Simulation summary

An isolated sheet of hafnium(IV) telluride (+1% in-plane biaxial strain) was studied in PBEsol, where its electronic density of states near the Fermi level (within about 0.2 eV) equals 0.212 states/eV per atom.
In<sub>3</sub>GaN<sub>4</sub> (indium gallium nitride) [Pm] was studied in PBEsol, where its minimum first-shell distance around N equals 1.946 Å and its distance from nitrogen to the furthest atom in its first coordination sphere equals 2.200 Å.